DFT results

Calculations on NbTcTe (F-43m) with r2SCAN meta-GGA yield a volume of 19.9 Å3/atom.
Calculations on InSn7 (P-43m) with r2SCAN meta-GGA yield a volume of 35.3 Å3/atom.